Computed values

When Br-covered W(110) at a coverage of 4.7 Br atoms/nm², starting from the clean surface (0.85 nm^2 surface supercell) is calculated with r²SCAN+rVV10, the ⟨q_Bader⟩ before modification, surface W sites taking up 1 added Br is -0.07 e, the post-modification mean Bader charge of surface W bound to 1 added Br is 0.12 e, the d_bb(W–W), mean over intact back bonds, before modification, surface W bonded to 1 added Br is 2.717 Å and the average backbond length to W after the modification for surface W bound to 1 of the added Br (intact backbonds only) is 2.722 Å.